DFT results

Crystal & Symmetry & Case & Method & Remark & Axial stress under uniaxial loading (tensile positive) [GPa] \\
\hline
RbCuTiN2 & P-4m2 & +0.75% uniaxial strain along [001] & PBEsol & doubtful & 0.991 \\
trigonal Sn$_{2}$GeTe$_{3}$ & P-3m1 & +2% uniaxial strain along [0001], other dimensions held & r²SCAN & - & 1.386 \\
trigonal MgCd$_{3}$O$_{4}$ & P3m1 & -0.5% uniaxial strain along [0001] & PBE & - & -0.399 \\
orthorhombic HfF$_{2}$I$_{2}$ & Cmmm & +1.6% uniaxial strain along [100], other dimensions held & PBE+D3(BJ) & - & 2.029 \\
monoclinic GeSi$_{2}$N$_{4}$ & Pm & -1.5% uniaxial strain along [010] & PBEsol & - & -7.034 \\
rhombohedral Cu$_{2}$InAlO$_{4}$ & R-3m & +1% uniaxial strain along [0001] & PBEsol & doubtful & 3.597 \\
orthorhombic W$_{3}$MoO$_{12}$ & Pmm2 & +2.4% uniaxial strain along [010], other dimensions held & PBE & - & 7.404 \\
MgSiO3 & R3c & -2.4% uniaxial strain along [1-100], other dimensions held & PBEsol & - & -12.13 \\
rhombohedral LaYAl$_{2}$O$_{6}$ & R32 & +3.6% uniaxial strain along [11-20] & r2SCAN+D3(BJ) & - & 11.00 \\
tetragonal LaCu$_{2}$Si$_{2}$ & I4/mmm & +1.5% uniaxial strain along [110] & PBEsol & doubtful & 2.102 \\
tetragonal Pb$_{2}$TiSnO$_{6}$ & P4mm & +2% uniaxial strain along [110] & rVV10 & doubtful & 2.233 \\
Pt2CuAl & P4/mmm & +3% uniaxial strain along [110] & LDA & doubtful & 6.706 \\
α-tungsten trioxide & P4/nmm & +2.25% uniaxial strain along [001] & PBEsol & - & 3.422 \\
orthorhombic WMoO$_{6}$ & Pmm2 & -1.5% uniaxial strain along [100] & PBE & - & -5.294 \\
HfZrNi6 & P-6m2 & +3% uniaxial strain along [11-20], other dimensions held & PBE & doubtful & 7.565 \\
δ3-molybdenum mononitride & - & -2% uniaxial strain along [0001] & PBEsol & - & -12.63 \\
hexagonal Cu$_{3}$S$_{2}$Se & P-6m2 & +2.4% uniaxial strain along [0001] & PBEsol & doubtful & 3.620 \\
BiSbTe & P3m1 & +4.5% uniaxial strain along [1-100] & PBEsol & - & 1.956 \\
cubic MgAg$_{2}$In & Fm-3m & -4.5% uniaxial strain along [111], other dimensions held & PBE+D3 & - & -7.146 \\
orthorhombic Ba$_{3}$ZrTi$_{2}$O$_{9}$ & Amm2 & -3% uniaxial strain along [100], other dimensions held & PBE & - & -8.647 \\
tetragonal CrTiCN & P4/mmm & -3% uniaxial strain along [100] & LDA & not the ground state; doubtful & -10.03 \\
tetragonal LiLaBi$_{2}$ & P4/nmm & -0.75% uniaxial strain along [110] & PBEsol & - & -0.399 \\
monoclinic Ag$_{3}$Cu$_{9}$Sn$_{4}$ & Pm & +3% uniaxial strain along [001] & PBE & - & 1.764 \\
monoclinic In$_{5}$GaSb$_{6}$ & Pm & +2.4% uniaxial strain along [010], other dimensions held & PBEsol & - & 1.733 \\